Relaxed structures from a DFT study of these cases:
- MoO2Cl2 adsorbed on a full inhibitor layer of benzenethiol (bound by PhSH → C6H5S* + ½ H2; 2.0 per nm²) on bare Mo(110)
- the reaction MoO2Cl2 → MoO2Cl* + Cl* at a full inhibitor layer of benzenethiol (bound by PhSH → C6H5S* + ½ H2; 2.0 per nm²) on bare Mo(110)
- MoO2Cl2 adsorbed on a full inhibitor layer of benzenethiol (bound by PhSH → C6H5S* + ½ H2; 2.0 per nm²), less one molecule per cell, on bare Mo(110)
- the reaction MoO2Cl2 → MoO2Cl* + Cl* at a full inhibitor layer of benzenethiol (bound by PhSH → C6H5S* + ½ H2; 2.0 per nm²), less one molecule per cell, on bare Mo(110)

They can include metastable forms and reference structures, such as a clean host or a free molecule. Learned potentials proposed many of the starting structures, and made any amorphous part.

A slab (C18Cl2H15Mo89O2S3), relaxed in r2SCAN+rVV10 with the first 44 atoms held:
129
Lattice="12.9631 0 0 -6.1003 11.8623 0 0 0 25" pbc="T T F"
Mo 6.482 0 6
Mo 9.15 0.539 6
Mo 11.819 1.078 6
Mo 1.525 1.618 6
Mo 4.194 2.157 6
Mo 6.863 2.696 6
Mo 9.532 3.235 6
Mo -0.762 3.774 6
Mo 1.906 4.314 6
Mo 4.575 4.853 6
Mo 7.244 5.392 6
Mo -3.05 5.931 6
Mo -0.381 6.47 6
Mo 2.288 7.01 6
Mo 4.957 7.549 6
Mo 7.625 8.088 6
Mo -2.669 8.627 6
Mo 0 9.166 6
Mo 2.669 9.706 6
Mo 5.338 10.245 6
Mo -4.957 10.784 6
Mo -2.288 11.323 6
Mo 0 0 8.223
Mo 2.669 0.539 8.223
Mo 5.338 1.078 8.223
Mo 8.007 1.618 8.223
Mo 10.676 2.157 8.223
Mo 0.381 2.696 8.223
Mo 3.05 3.235 8.223
Mo 5.719 3.774 8.223
Mo 8.388 4.314 8.223
Mo -1.906 4.853 8.223
Mo 0.763 5.392 8.223
Mo 3.431 5.931 8.223
Mo 6.1 6.47 8.223
Mo 8.769 7.01 8.223
Mo -1.525 7.549 8.223
Mo 1.144 8.088 8.223
Mo 3.813 8.627 8.223
Mo 6.482 9.166 8.223
Mo -3.813 9.706 8.223
Mo -1.144 10.245 8.223
Mo 1.525 10.784 8.223
Mo 4.194 11.323 8.223
Mo 11.842 1.059 10.427
Mo 1.529 1.63 10.43
Mo 4.215 2.139 10.437
Mo 6.864 2.703 10.446
Mo -0.387 6.478 10.437
Mo 2.273 7.019 10.449
Mo -2.668 8.609 10.45
Mo -4.948 10.776 10.408
Mo -2.291 11.317 10.45
Mo 0.417 11.859 10.45
Mo 9.171 0.572 10.458
Mo 9.491 3.232 10.45
Mo -0.793 3.776 10.46
Mo 1.89 4.33 10.466
Mo 4.573 4.849 10.467
Mo 7.236 5.41 10.464
Mo 9.912 5.923 10.464
Mo 4.906 7.543 10.469
Mo 7.603 8.103 10.476
Mo -0.023 9.167 10.464
Mo 2.664 9.698 10.5
Mo 5.327 10.219 10.48
Mo 0.094 0.034 12.531
Mo 2.687 0.437 12.58
Mo 5.37 1.089 12.613
Mo 10.795 2.192 12.587
Mo 3.086 3.136 12.566
Mo 5.68 3.807 12.6
Mo -1.908 4.854 12.59
Mo 0.796 5.338 12.644
Mo 6.06 6.457 12.609
Mo 6.451 9.171 12.573
Mo 1.605 10.835 12.581
Mo 0.418 2.73 12.718
Mo 8.329 4.263 12.67
Mo 8.763 6.999 12.651
Mo -1.589 7.476 12.685
Mo 1.097 8.095 12.665
Mo -3.771 9.728 12.673
Mo -1.127 10.221 12.653
Mo 4.193 11.35 12.693
Mo 7.929 1.628 12.768
Mo 3.367 5.914 12.78
Mo 3.757 8.528 12.818
O 0.487 9.728 13.908
S 7.523 5.966 14.544
C 10.708 0.815 14.614
S 3.942 1.102 14.633
C 10.19 3.234 14.564
S 5.821 11.367 14.635
C 11.189 2.188 14.711
C 3.242 2.749 14.743
C 1.805 2.808 14.687
C 8.751 2.901 14.7
C 4.031 3.931 14.659
C 1.108 4.078 14.694
C 1.955 5.293 14.684
C 8.262 8.656 14.723
C -2.35 9.389 14.725
C 8.713 7.284 14.797
C 9.328 0.499 14.883
H 5.098 3.829 14.917
C 3.404 5.231 14.862
C -2.847 6.981 14.87
C -1.871 8.019 14.89
C -3.747 9.704 14.897
C 8.369 1.541 14.98
H 1.299 1.907 15.033
H 10.503 4.201 14.966
H 7.222 8.844 15.003
H -1.663 10.169 15.063
H 8.133 3.632 15.208
H 1.489 6.109 15.205
Mo 1.775 8.836 15.178
H -0.863 2.374 15.266
H 0.238 4.162 15.343
H -2.564 6.012 15.257
H -4.05 10.655 15.314
H -0.954 7.845 15.441
Cl 4.119 8.749 15.363
H 2.992 11.426 15.366
H 7.449 1.336 15.514
H 3.878 5.949 15.525
O 1.236 7.607 16.189
Cl 1.122 10.648 16.577

A slab (C18Cl2H15Mo89O2S3), relaxed in r2SCAN+rVV10 with the first 44 atoms held:
129
Lattice="12.9631 0 0 -6.1003 11.8623 0 0 0 25" pbc="T T F"
Mo 6.482 0 6
Mo 9.15 0.539 6
Mo 11.819 1.078 6
Mo 1.525 1.618 6
Mo 4.194 2.157 6
Mo 6.863 2.696 6
Mo 9.532 3.235 6
Mo -0.762 3.774 6
Mo 1.906 4.314 6
Mo 4.575 4.853 6
Mo 7.244 5.392 6
Mo -3.05 5.931 6
Mo -0.381 6.47 6
Mo 2.288 7.01 6
Mo 4.957 7.549 6
Mo 7.625 8.088 6
Mo -2.669 8.627 6
Mo 0 9.166 6
Mo 2.669 9.706 6
Mo 5.338 10.245 6
Mo -4.957 10.784 6
Mo -2.288 11.323 6
Mo 0 0 8.223
Mo 2.669 0.539 8.223
Mo 5.338 1.078 8.223
Mo 8.007 1.618 8.223
Mo 10.676 2.157 8.223
Mo 0.381 2.696 8.223
Mo 3.05 3.235 8.223
Mo 5.719 3.774 8.223
Mo 8.388 4.314 8.223
Mo -1.906 4.853 8.223
Mo 0.763 5.392 8.223
Mo 3.431 5.931 8.223
Mo 6.1 6.47 8.223
Mo 8.769 7.01 8.223
Mo -1.525 7.549 8.223
Mo 1.144 8.088 8.223
Mo 3.813 8.627 8.223
Mo 6.482 9.166 8.223
Mo -3.813 9.706 8.223
Mo -1.144 10.245 8.223
Mo 1.525 10.784 8.223
Mo 4.194 11.323 8.223
Mo 6.502 0.009 10.434
Mo 11.834 1.051 10.443
Mo 1.523 1.626 10.445
Mo 4.21 2.143 10.445
Mo 9.497 3.22 10.449
Mo -0.39 6.468 10.432
Mo 2.285 7.012 10.435
Mo -2.666 8.618 10.446
Mo -0.023 9.169 10.447
Mo -4.949 10.776 10.414
Mo 9.176 0.575 10.459
Mo 6.862 2.704 10.456
Mo -0.797 3.77 10.46
Mo 1.892 4.327 10.468
Mo 4.586 4.856 10.488
Mo 7.258 5.39 10.459
Mo 9.914 5.921 10.455
Mo 4.928 7.535 10.464
Mo 7.606 8.094 10.496
Mo 2.65 9.711 10.455
Mo 5.332 10.227 10.488
Mo -2.292 11.321 10.453
Mo 1.574 10.852 12.52
Mo 0.059 0.005 12.572
Mo 2.679 0.43 12.585
Mo 5.366 1.102 12.619
Mo 10.783 2.173 12.602
Mo 3.069 3.155 12.6
Mo 5.681 3.847 12.616
Mo -1.909 4.838 12.587
Mo 0.787 5.334 12.64
Mo 8.79 7.012 12.618
Mo 1.106 8.049 12.642
Mo 6.498 9.218 12.604
Mo -1.115 10.218 12.639
Mo 0.409 2.712 12.718
Mo 8.34 4.282 12.654
Mo 6.06 6.473 12.721
Mo -1.565 7.462 12.656
Mo 3.767 8.574 12.686
Mo -3.754 9.737 12.715
Mo 7.92 1.631 12.766
Mo 3.321 5.868 12.811
Mo 4.155 11.317 12.767
O 0.51 9.704 13.839
Cl 5.308 8.07 14.501
S 3.892 1.169 14.608
C 10.167 3.239 14.561
S 7.72 5.91 14.563
C 10.697 0.832 14.679
C 11.178 2.205 14.725
C 1.744 2.879 14.693
C 8.729 2.899 14.694
C 3.969 3.995 14.714
C 1.048 4.153 14.743
C -2.184 9.362 14.704
S 5.773 11.358 14.712
C 3.185 2.812 14.765
C 1.887 5.365 14.758
C 8.897 7.254 14.784
C 3.338 5.288 14.912
C -2.657 6.949 14.863
C -1.704 7.996 14.887
C 8.449 8.622 14.883
Mo 2.158 9.061 14.86
C 9.332 0.531 14.984
C 8.353 1.546 15.001
H 1.238 1.972 15.026
H 5.035 3.902 14.967
H 10.464 4.213 14.955
C -3.569 9.667 14.961
H -1.487 10.142 15.024
H 8.109 3.624 15.203
H 7.449 8.818 15.238
H -0.88 2.411 15.282
H -2.361 5.984 15.251
H 1.445 6.214 15.259
H 0.16 4.212 15.367
H -0.752 7.839 15.382
H -3.853 10.62 15.387
H 7.426 1.346 15.527
H 3.816 6.026 15.544
H 3 11.473 15.494
O 2.656 7.893 15.972
Cl 1.148 10.533 16.522

A slab (C18Cl2H15Mo89O2S3), relaxed in r2SCAN+rVV10 with the first 44 atoms held:
129
Lattice="12.9631 0 0 -6.1003 11.8623 0 0 0 25" pbc="T T F"
Mo 6.482 0 6
Mo 9.15 0.539 6
Mo 11.819 1.078 6
Mo 1.525 1.618 6
Mo 4.194 2.157 6
Mo 6.863 2.696 6
Mo 9.532 3.235 6
Mo -0.762 3.774 6
Mo 1.906 4.314 6
Mo 4.575 4.853 6
Mo 7.244 5.392 6
Mo -3.05 5.931 6
Mo -0.381 6.47 6
Mo 2.288 7.01 6
Mo 4.957 7.549 6
Mo 7.625 8.088 6
Mo -2.669 8.627 6
Mo 0 9.166 6
Mo 2.669 9.706 6
Mo 5.338 10.245 6
Mo -4.957 10.784 6
Mo -2.288 11.323 6
Mo 0 0 8.223
Mo 2.669 0.539 8.223
Mo 5.338 1.078 8.223
Mo 8.007 1.618 8.223
Mo 10.676 2.157 8.223
Mo 0.381 2.696 8.223
Mo 3.05 3.235 8.223
Mo 5.719 3.774 8.223
Mo 8.388 4.314 8.223
Mo -1.906 4.853 8.223
Mo 0.763 5.392 8.223
Mo 3.431 5.931 8.223
Mo 6.1 6.47 8.223
Mo 8.769 7.01 8.223
Mo -1.525 7.549 8.223
Mo 1.144 8.088 8.223
Mo 3.813 8.627 8.223
Mo 6.482 9.166 8.223
Mo -3.813 9.706 8.223
Mo -1.144 10.245 8.223
Mo 1.525 10.784 8.223
Mo 4.194 11.323 8.223
Mo 6.48 0.023 10.398
Mo 9.165 0.575 10.45
Mo 6.846 2.713 10.443
Mo -0.38 6.473 10.433
Mo 4.951 7.507 10.442
Mo -2.666 8.621 10.444
Mo -4.951 10.78 10.417
Mo 11.826 1.051 10.464
Mo 1.516 1.618 10.457
Mo 4.185 2.146 10.451
Mo 9.508 3.212 10.454
Mo -0.804 3.764 10.463
Mo 1.898 4.332 10.471
Mo 4.564 4.85 10.507
Mo 7.257 5.375 10.466
Mo 9.913 5.915 10.462
Mo 2.279 7.023 10.455
Mo 7.615 8.086 10.493
Mo -0.013 9.182 10.458
Mo 2.677 9.716 10.458
Mo 5.36 10.233 10.453
Mo -2.297 11.315 10.465
Mo 1.539 10.848 12.511
Mo 2.67 0.41 12.601
Mo 5.325 1.09 12.613
Mo 3.046 3.165 12.623
Mo 5.65 3.87 12.613
Mo -1.935 4.843 12.581
Mo 0.759 5.289 12.623
Mo 8.777 7.003 12.626
Mo -1.511 7.466 12.628
Mo 3.871 8.594 12.571
Mo 6.509 9.213 12.563
Mo -6.05 11.859 12.609
Mo 7.883 1.633 12.669
Mo 10.758 2.207 12.674
Mo 0.395 2.684 12.708
Mo 8.339 4.25 12.669
Mo 6.084 6.435 12.746
Mo 1.075 8.052 12.686
Mo -3.722 9.705 12.733
Mo -1.081 10.212 12.66
Mo 4.156 11.36 12.803
Mo 3.244 5.917 12.938
O 2.627 7.698 13.979
O 0.623 9.686 13.972
Mo 2.652 9.749 14.516
S 3.857 1.161 14.624
S 7.777 5.811 14.572
Cl 5.403 8.075 14.554
C 10.575 0.696 14.732
C 1.665 2.832 14.686
C 0.948 4.093 14.744
C -2.107 9.252 14.694
C 9.195 0.224 14.83
C 8.501 2.649 14.756
C 3.11 2.788 14.795
C 9.908 3.061 14.793
C 3.865 3.981 14.842
C 1.759 5.32 14.779
C -2.555 6.823 14.778
C 8.991 7.129 14.786
C -1.607 7.886 14.85
S 5.726 11.304 14.761
C 8.158 1.25 14.861
C 10.938 2.085 14.895
C 8.545 8.489 14.917
H 1.158 1.916 14.999
C 3.21 5.259 15.008
C -3.49 9.549 14.974
H -1.412 10.032 15.014
H 4.926 3.907 15.098
H -2.24 5.843 15.127
H 7.795 3.318 15.233
H 10.113 4.035 15.224
H 1.281 6.177 15.243
H 0.034 4.127 15.33
H 7.542 8.671 15.265
H 7.23 0.994 15.361
H -1.097 2.322 15.399
H -0.66 7.738 15.357
H -3.772 10.492 15.424
H 3.658 6.012 15.648
H 2.947 11.32 15.663
Cl 2.339 9.139 16.809

A slab (C18H15Mo88S3), relaxed in r2SCAN+rVV10 with the first 44 atoms held:
124
Lattice="12.9631 0 0 -6.1003 11.8623 0 0 0 22.5" pbc="T T F"
Mo 6.482 0 6
Mo 9.15 0.539 6
Mo 11.819 1.078 6
Mo 1.525 1.618 6
Mo 4.194 2.157 6
Mo 6.863 2.696 6
Mo 9.532 3.235 6
Mo -0.762 3.774 6
Mo 1.906 4.314 6
Mo 4.575 4.853 6
Mo 7.244 5.392 6
Mo -3.05 5.931 6
Mo -0.381 6.47 6
Mo 2.288 7.01 6
Mo 4.957 7.549 6
Mo 7.625 8.088 6
Mo -2.669 8.627 6
Mo 0 9.166 6
Mo 2.669 9.706 6
Mo 5.338 10.245 6
Mo -4.957 10.784 6
Mo -2.288 11.323 6
Mo 0 0 8.223
Mo 2.669 0.539 8.223
Mo 5.338 1.078 8.223
Mo 8.007 1.618 8.223
Mo 10.676 2.157 8.223
Mo 0.381 2.696 8.223
Mo 3.05 3.235 8.223
Mo 5.719 3.774 8.223
Mo 8.388 4.314 8.223
Mo -1.906 4.853 8.223
Mo 0.763 5.392 8.223
Mo 3.431 5.931 8.223
Mo 6.1 6.47 8.223
Mo 8.769 7.01 8.223
Mo -1.525 7.549 8.223
Mo 1.144 8.088 8.223
Mo 3.813 8.627 8.223
Mo 6.482 9.166 8.223
Mo -3.813 9.706 8.223
Mo -1.144 10.245 8.223
Mo 1.525 10.784 8.223
Mo 4.194 11.323 8.223
Mo 9.149 0.55 10.447
Mo 4.216 2.137 10.444
Mo 1.902 4.334 10.45
Mo -0.383 6.472 10.429
Mo 2.26 7.007 10.446
Mo -2.678 8.631 10.439
Mo 2.674 9.702 10.448
Mo 5.355 10.237 10.44
Mo -4.97 10.776 10.447
Mo 6.51 0.007 10.466
Mo 11.814 1.074 10.453
Mo 1.528 1.629 10.454
Mo 6.861 2.701 10.461
Mo 9.514 3.224 10.454
Mo -0.774 3.776 10.479
Mo 4.574 4.846 10.466
Mo 7.252 5.402 10.468
Mo -3.03 5.925 10.466
Mo 4.932 7.55 10.467
Mo 7.621 8.088 10.456
Mo 0 9.164 10.475
Mo -2.279 11.319 10.471
Mo 0.065 0.058 12.61
Mo 2.622 0.478 12.605
Mo 5.291 1.121 12.65
Mo 0.363 2.641 12.601
Mo 3.058 3.246 12.627
Mo 5.715 3.815 12.591
Mo 8.333 4.328 12.619
Mo -1.899 4.834 12.587
Mo 6.093 6.503 12.642
Mo 8.786 7.022 12.646
Mo 1.178 8.09 12.583
Mo 3.771 8.608 12.56
Mo 6.422 9.197 12.648
Mo -1.107 10.269 12.599
Mo 4.201 11.33 12.572
Mo 7.969 1.626 12.748
Mo 10.657 2.198 12.705
Mo 0.799 5.363 12.677
Mo 3.459 5.973 12.744
Mo -1.498 7.544 12.661
Mo -3.793 9.707 12.699
Mo 1.514 10.784 12.661
S 7.672 5.832 14.54
S 3.66 1.465 14.586
C 1.605 3.42 14.596
C -2.088 9.17 14.62
S 5.936 10.852 14.587
C 3.935 4.25 14.707
C -2.629 6.76 14.743
C 3.109 11.043 14.739
C 4.37 11.725 14.73
H 0.933 2.58 14.846
C 3.024 3.149 14.776
C 1.091 4.77 14.849
C 8.93 7.111 14.802
C -1.637 7.794 14.846
C 1.886 11.838 14.762
C 10.54 1.314 14.856
C 3.465 5.616 14.908
C 2.034 5.848 14.89
C 8.523 8.489 14.872
C -3.471 9.53 14.911
H -1.346 9.944 14.885
C 8.045 1.413 14.961
C 9.324 2.055 14.952
H 4.984 4.046 14.957
H -2.36 5.745 15.049
H 3.068 10.022 15.104
H 0.985 11.355 15.138
H 7.508 8.688 15.199
H 11.444 1.74 15.279
H 9.372 3.075 15.313
H 1.699 6.8 15.29
H 7.215 1.911 15.447
H 0.16 4.873 15.396
H 4.102 6.314 15.438
H -0.713 7.606 15.378
H -3.705 10.473 15.39

A slab (C12Cl2H10Mo89O2S2), relaxed in r2SCAN+rVV10 with the first 44 atoms held:
117
Lattice="12.9631 0 0 -6.1003 11.8623 0 0 0 22.5" pbc="T T F"
Mo 6.482 0 6
Mo 9.15 0.539 6
Mo 11.819 1.078 6
Mo 1.525 1.618 6
Mo 4.194 2.157 6
Mo 6.863 2.696 6
Mo 9.532 3.235 6
Mo -0.762 3.774 6
Mo 1.906 4.314 6
Mo 4.575 4.853 6
Mo 7.244 5.392 6
Mo -3.05 5.931 6
Mo -0.381 6.47 6
Mo 2.288 7.01 6
Mo 4.957 7.549 6
Mo 7.625 8.088 6
Mo -2.669 8.627 6
Mo 0 9.166 6
Mo 2.669 9.706 6
Mo 5.338 10.245 6
Mo -4.957 10.784 6
Mo -2.288 11.323 6
Mo 0 0 8.223
Mo 2.669 0.539 8.223
Mo 5.338 1.078 8.223
Mo 8.007 1.618 8.223
Mo 10.676 2.157 8.223
Mo 0.381 2.696 8.223
Mo 3.05 3.235 8.223
Mo 5.719 3.774 8.223
Mo 8.388 4.314 8.223
Mo -1.906 4.853 8.223
Mo 0.763 5.392 8.223
Mo 3.431 5.931 8.223
Mo 6.1 6.47 8.223
Mo 8.769 7.01 8.223
Mo -1.525 7.549 8.223
Mo 1.144 8.088 8.223
Mo 3.813 8.627 8.223
Mo 6.482 9.166 8.223
Mo -3.813 9.706 8.223
Mo -1.144 10.245 8.223
Mo 1.525 10.784 8.223
Mo 4.194 11.323 8.223
Mo 9.122 0.549 10.444
Mo 4.205 2.134 10.445
Mo 9.519 3.24 10.425
Mo -0.381 6.467 10.448
Mo -2.666 8.621 10.444
Mo -4.949 10.778 10.402
Mo 11.806 1.077 10.46
Mo 1.531 1.614 10.467
Mo 6.848 2.689 10.453
Mo -0.748 3.801 10.492
Mo 1.905 4.321 10.463
Mo 4.579 4.841 10.457
Mo 7.258 5.403 10.463
Mo -3.019 5.936 10.469
Mo 2.276 7.015 10.455
Mo 4.936 7.544 10.453
Mo 7.62 8.105 10.468
Mo -0.001 9.154 10.473
Mo 2.68 9.713 10.465
Mo 5.347 10.244 10.455
Mo -2.278 11.318 10.482
Mo 0.392 11.859 10.453
Mo 10.62 2.185 12.518
Mo -0.016 0.046 12.629
Mo 2.619 0.489 12.611
Mo 3.051 3.244 12.646
Mo 5.746 3.8 12.579
Mo 8.345 4.3 12.592
Mo 6.105 6.479 12.626
Mo 8.803 7.003 12.647
Mo 1.179 8.103 12.593
Mo 3.812 8.643 12.597
Mo 6.474 9.191 12.579
Mo -1.123 10.257 12.616
Mo 1.431 10.728 12.591
Mo 5.345 1.115 12.668
Mo 8.002 1.598 12.67
Mo 0.37 2.673 12.749
Mo -1.793 4.795 12.672
Mo 0.876 5.415 12.691
Mo 3.499 5.956 12.737
Mo -1.508 7.512 12.69
Mo -3.808 9.732 12.682
Mo 4.168 11.271 12.729
O 9.583 1.052 13.948
O -1.252 3.057 14.046
S 7.661 5.84 14.522
Mo 11.581 0.958 14.555
S 3.719 1.474 14.575
C 1.72 3.449 14.675
C 4.047 4.264 14.691
C -2.16 9.233 14.654
C 3.132 3.173 14.792
C -2.679 6.824 14.825
C 8.879 7.156 14.799
C 8.444 8.536 14.799
H 5.101 4.051 14.919
C 1.216 4.805 14.891
C 3.586 5.631 14.91
C 2.159 5.873 14.939
C -1.7 7.865 14.883
C -3.551 9.581 14.894
H -1.432 10.016 14.925
H 1.072 2.625 14.996
H 7.418 8.741 15.109
Cl 4.697 10.481 15.109
H -2.411 5.822 15.158
H 1.837 6.833 15.329
H 0.262 4.913 15.397
H 4.242 6.332 15.412
H -0.767 7.696 15.408
H -3.817 10.521 15.362
Cl 0.085 0.95 16.377

A slab (C12Cl2H10Mo89O2S2), relaxed in r2SCAN+rVV10 with the first 44 atoms held:
117
Lattice="12.9631 0 0 -6.1003 11.8623 0 0 0 22.5" pbc="T T F"
Mo 6.482 0 6
Mo 9.15 0.539 6
Mo 11.819 1.078 6
Mo 1.525 1.618 6
Mo 4.194 2.157 6
Mo 6.863 2.696 6
Mo 9.532 3.235 6
Mo -0.762 3.774 6
Mo 1.906 4.314 6
Mo 4.575 4.853 6
Mo 7.244 5.392 6
Mo -3.05 5.931 6
Mo -0.381 6.47 6
Mo 2.288 7.01 6
Mo 4.957 7.549 6
Mo 7.625 8.088 6
Mo -2.669 8.627 6
Mo 0 9.166 6
Mo 2.669 9.706 6
Mo 5.338 10.245 6
Mo -4.957 10.784 6
Mo -2.288 11.323 6
Mo 0 0 8.223
Mo 2.669 0.539 8.223
Mo 5.338 1.078 8.223
Mo 8.007 1.618 8.223
Mo 10.676 2.157 8.223
Mo 0.381 2.696 8.223
Mo 3.05 3.235 8.223
Mo 5.719 3.774 8.223
Mo 8.388 4.314 8.223
Mo -1.906 4.853 8.223
Mo 0.763 5.392 8.223
Mo 3.431 5.931 8.223
Mo 6.1 6.47 8.223
Mo 8.769 7.01 8.223
Mo -1.525 7.549 8.223
Mo 1.144 8.088 8.223
Mo 3.813 8.627 8.223
Mo 6.482 9.166 8.223
Mo -3.813 9.706 8.223
Mo -1.144 10.245 8.223
Mo 1.525 10.784 8.223
Mo 4.194 11.323 8.223
Mo 9.081 0.582 10.412
Mo 11.827 1.09 10.423
Mo 4.203 2.13 10.449
Mo 1.902 4.326 10.441
Mo 4.568 4.836 10.442
Mo -0.375 6.478 10.428
Mo 4.96 7.538 10.431
Mo -2.675 8.631 10.439
Mo 5.361 10.211 10.436
Mo -4.974 10.779 10.448
Mo 6.48 0.007 10.452
Mo 1.515 1.606 10.471
Mo 6.85 2.718 10.479
Mo 9.536 3.229 10.454
Mo -0.754 3.791 10.471
Mo 7.258 5.398 10.461
Mo -3.024 5.927 10.475
Mo 2.271 7.025 10.476
Mo 7.639 8.101 10.459
Mo 0.021 9.18 10.508
Mo 2.669 9.721 10.47
Mo -2.289 11.31 10.478
Mo 4.215 11.457 12.446
Mo 2.572 0.474 12.61
Mo 5.319 1.091 12.637
Mo 8.026 1.631 12.645
Mo 10.682 2.23 12.597
Mo 0.331 2.636 12.603
Mo 3.056 3.24 12.63
Mo 5.736 3.803 12.591
Mo -1.895 4.852 12.595
Mo 6.109 6.445 12.579
Mo 8.78 7.016 12.634
Mo 1.157 8.078 12.647
Mo 6.436 9.203 12.648
Mo -1.128 10.282 12.614
Mo 8.366 4.289 12.666
Mo 0.824 5.377 12.688
Mo 3.485 5.911 12.697
Mo -1.483 7.552 12.662
Mo 3.851 8.539 12.68
Mo -3.819 9.698 12.716
Mo 0 0.066 12.751
Mo 1.472 10.802 12.776
O 2.305 9.224 14
O 5.162 8.883 14.275
S 3.646 1.49 14.545
S 7.657 5.837 14.522
Mo 3.983 10.478 14.478
C 1.604 3.465 14.599
C -2.119 9.187 14.646
C 3.951 4.263 14.684
C -2.652 6.774 14.749
C 3.02 3.175 14.77
C 8.907 7.12 14.795
H 0.912 2.645 14.862
H 4.996 4.039 14.936
C 1.121 4.824 14.863
C 3.505 5.639 14.879
C 2.078 5.887 14.894
C -1.662 7.809 14.852
C 8.49 8.497 14.88
C -3.503 9.532 14.933
H -1.383 9.96 14.924
Cl 8.092 0.21 14.977
H -2.387 5.758 15.054
H 7.472 8.702 15.198
Cl 6.096 11.613 15.228
H 1.763 6.849 15.286
H 0.188 4.944 15.401
H 4.161 6.343 15.379
H -0.748 7.622 15.404
H -3.753 10.483 15.388

A slab (C12Cl2H10Mo89O2S2), relaxed in r2SCAN+rVV10 with the first 44 atoms held:
117
Lattice="12.9631 0 0 -6.1003 11.8623 0 0 0 22.5" pbc="T T F"
Mo 6.482 0 6
Mo 9.15 0.539 6
Mo 11.819 1.078 6
Mo 1.525 1.618 6
Mo 4.194 2.157 6
Mo 6.863 2.696 6
Mo 9.532 3.235 6
Mo -0.762 3.774 6
Mo 1.906 4.314 6
Mo 4.575 4.853 6
Mo 7.244 5.392 6
Mo -3.05 5.931 6
Mo -0.381 6.47 6
Mo 2.288 7.01 6
Mo 4.957 7.549 6
Mo 7.625 8.088 6
Mo -2.669 8.627 6
Mo 0 9.166 6
Mo 2.669 9.706 6
Mo 5.338 10.245 6
Mo -4.957 10.784 6
Mo -2.288 11.323 6
Mo 0 0 8.223
Mo 2.669 0.539 8.223
Mo 5.338 1.078 8.223
Mo 8.007 1.618 8.223
Mo 10.676 2.157 8.223
Mo 0.381 2.696 8.223
Mo 3.05 3.235 8.223
Mo 5.719 3.774 8.223
Mo 8.388 4.314 8.223
Mo -1.906 4.853 8.223
Mo 0.763 5.392 8.223
Mo 3.431 5.931 8.223
Mo 6.1 6.47 8.223
Mo 8.769 7.01 8.223
Mo -1.525 7.549 8.223
Mo 1.144 8.088 8.223
Mo 3.813 8.627 8.223
Mo 6.482 9.166 8.223
Mo -3.813 9.706 8.223
Mo -1.144 10.245 8.223
Mo 1.525 10.784 8.223
Mo 4.194 11.323 8.223
Mo 9.157 0.555 10.44
Mo 11.826 1.08 10.434
Mo 9.531 3.213 10.445
Mo -0.376 6.482 10.443
Mo 4.937 7.539 10.445
Mo -4.965 10.784 10.426
Mo 0.385 11.86 10.446
Mo 1.526 1.632 10.463
Mo 4.21 2.134 10.45
Mo 6.868 2.701 10.463
Mo -0.766 3.784 10.47
Mo 1.905 4.334 10.454
Mo 4.574 4.837 10.465
Mo 7.248 5.394 10.458
Mo -3.041 5.915 10.459
Mo 2.29 7.016 10.464
Mo 7.62 8.101 10.466
Mo -2.673 8.625 10.452
Mo -0.005 9.164 10.495
Mo 2.664 9.694 10.489
Mo 5.33 10.237 10.465
Mo -2.292 11.311 10.465
Mo 1.506 10.904 12.547
Mo 0.054 0.036 12.572
Mo 2.635 0.45 12.602
Mo 5.3 1.121 12.616
Mo 10.693 2.144 12.583
Mo 0.365 2.628 12.626
Mo 3.045 3.231 12.621
Mo 5.72 3.815 12.607
Mo 8.355 4.264 12.639
Mo -1.893 4.81 12.588
Mo 6.075 6.445 12.607
Mo 8.759 6.988 12.643
Mo -1.57 7.46 12.645
Mo 6.474 9.194 12.571
Mo 4.277 11.357 12.581
Mo 8.024 1.635 12.655
Mo 0.805 5.39 12.655
Mo 1.15 8.075 12.735
Mo 3.791 8.611 12.701
Mo -3.77 9.715 12.728
Mo -1.13 10.22 12.682
Mo 3.444 5.957 12.774
O 0.504 9.669 13.947
S 7.617 5.791 14.514
S 3.729 1.392 14.571
C 1.633 3.244 14.605
C 3.921 4.191 14.731
C -2.244 9.216 14.715
H 1.008 2.367 14.85
C 3.059 3.052 14.772
C 1.055 4.565 14.833
C -2.717 6.788 14.798
C 8.836 7.096 14.797
C 8.382 8.464 14.816
Mo 2.344 9.462 14.812
Cl 4.794 9.906 14.785
Cl 8.108 0.162 14.901
C 3.378 5.527 14.937
C 1.937 5.68 14.917
C -1.754 7.841 14.866
C -3.64 9.522 14.946
H 4.974 4.027 14.99
H -2.43 5.782 15.107
H 7.347 8.64 15.098
H -1.559 9.991 15.064
H 0.099 4.626 15.34
H 1.562 6.592 15.356
H -0.815 7.673 15.381
H -3.926 10.455 15.415
H 3.956 6.258 15.491
O 2.252 8.375 16.112
